Cs8Au4Br3Cl (space group R-3m) / r²SCAN+rVV10 / Br-site V_zz -0.26 ×10²¹ V/m² / EFG asymmetry parameter η at the Br site 0.54 / absolute value of eQV_zz/h at the bromine nucleus 1.97 MHz / highest Br NQR frequency 1.03 MHz / Cl-site V_zz 0.054 ×10²¹ V/m² / EFG asymmetry parameter η at the Cl site 0.00
Ba5ScSe6 (space group C2/m) / r²SCAN+rVV10 / Sc-site V_zz 0.34 ×10²¹ V/m² / EFG asymmetry parameter η at the Sc site 0.77 / absolute value of eQV_zz/h at the scandium nucleus 1.79 MHz / highest Sc NQR frequency 0.360 MHz
La2Pd6Si (space group P-3m1) / r2SCAN meta-GGA / La-site V_zz -3.90 ×10²¹ V/m² / EFG asymmetry parameter η at the La site 0.00 / absolute value of eQV_zz/h at the lanthanum nucleus 19.4 MHz / highest La NQR frequency 4.16 MHz / Pd-site V_zz -11.0 ×10²¹ V/m² / EFG asymmetry parameter η at the Pd site 0.74
Rb2BeGeSe4 (space group Fddd) / r²SCAN+rVV10 / Se-site V_zz 31.1 ×10²¹ V/m² / EFG asymmetry parameter η at the Se site 0.42